Calculated properties

PBE+D3(BJ) gives the neutral sulfur vacancy (VS) (site 4 of 4) in ordered W0.75Mo0.25STe (Pm) (24-atom simulation cell) (remark: doubtful) an electronic DOS in a window of about ±0.4 eV centered on the Fermi energy of 0.355 states/eV per atom.
MS2 predicts that neutral cobalt on the iron site (Co(Fe)) in quaternary Heusler VFeCoSi (32-atom simulation cell) has an electronic DOS in a window of about ±0.4 eV centered on the Fermi energy of 0.317 states/eV per atom, a spin polarisation near the Fermi level of 88.96 %, a total magnetization of the cell of 16.95 μB and a largest atomic spin magnetic moment of 1.117 μB.
PBE predicts that Fe substituting for Ni (site 2 of 2) in Ni4AgZn5 (P4/mmm) (12.5% Fe) has an electronic DOS in a window of about ±0.4 eV centered on the Fermi energy of 0.469 states/eV per atom, a spin polarisation near the Fermi level of -21.14 %, a total magnetization of the cell of 1.899 μB and a largest atomic spin magnetic moment of 2.158 μB.
r2SCAN+rVV10 predicts that a carbon atom occupying a nitrogen lattice site (CN) (next to 4 Hf and 2 Zr) in HfZr2N3 (I4/mmm) (dopant: C, 16.7%) has an electronic DOS in a window of about ±0.4 eV centered on the Fermi energy of 0.278 states/eV per atom.
TPSS gives neutral interstitial manganese (Mn(i)) in MnGa4 (Im-3m) (30-atom simulation cell) (remark: doubtful) an electronic DOS in a window of about ±0.4 eV centered on the Fermi energy of 0.372 states/eV per atom, a spin polarisation near the Fermi level of -17.35 %, a total magnetization of the cell of 1.52 μB and a largest atomic spin magnetic moment of 1.920 μB.
PBEsol gives neutral aluminum on the cobalt site (AlCo) in CoAl (C2/m) (36-atom simulation cell) an electronic DOS in a window of about ±0.4 eV centered on the Fermi energy of 0.745 states/eV per atom, a spin polarisation near the Fermi level of -10.53 % and a largest atomic spin magnetic moment of 0.387 μB.
LDA gives a nitrogen atom occupying a carbon lattice site (NC) (next to 3 Nb and 1 Si) in NbSiC2 (P63mc) (1 of 16 replaced) an electronic DOS in a window of about ±0.4 eV centered on the Fermi energy of 0.387 states/eV per atom.
r2SCAN gives a gallium atom occupying a silicon lattice site (GaSi) in LaRu3Si2 (P6/mmm) (dopant: Ga, 16.7%) an electronic DOS in a window of about ±0.4 eV centered on the Fermi energy of 0.742 states/eV per atom.
PBE gives a neutral Cu-on-Pt antisite in PtCuAl3 (P3m1) (30-atom cell) an electronic DOS in a window of about ±0.4 eV centered on the Fermi energy of 0.232 states/eV per atom.
r2SCAN gives Zr2CrB2 (P4/mbm) (remark: not the ground state) an electronic DOS in a window of about ±0.4 eV centered on the Fermi energy of 0.577 states/eV per atom, a spin polarisation near the Fermi level of -57.16 % and a largest atomic spin magnetic moment of 1.941 μB.
r2SCAN gives RuNiAl3 (I4mm) an electronic DOS in a window of about ±0.4 eV centered on the Fermi energy of 0.273 states/eV per atom.
PBE predicts that Pd3Pt3Si2Ge (Pm) has an electronic DOS in a window of about ±0.4 eV centered on the Fermi energy of 0.202 states/eV per atom.
r2SCAN predicts that neutral sulfur on the selenium site (SSe) (site 1 of 2) in ordered PtS0.5SeTe0.5 (P3m1) (24-atom simulation cell) has an electronic DOS in a window of about ±0.4 eV centered on the Fermi energy of 0.256 states/eV per atom.
PBEsol gives O substituting for N (site 2 of 2) in TaNbN (P31m) (1 in 9) an electronic DOS in a window of about ±0.4 eV centered on the Fermi energy of 0.424 states/eV per atom.
r2SCAN predicts that a sulfur atom occupying a phosphorus lattice site (SP) (site 3 of 6) in Nb4CP3 (P3m1) (dopant: S, 5.56%) has an electronic DOS in a window of about ±0.4 eV centered on the Fermi energy of 0.455 states/eV per atom.
PW91 gives a silicon atom occupying an aluminum lattice site (SiAl) (site 1 of 2) in Ta3Mo3Al2C4 (P3m1) (dopant: Si, 25%) an electronic DOS in a window of about ±0.4 eV centered on the Fermi energy of 0.511 states/eV per atom.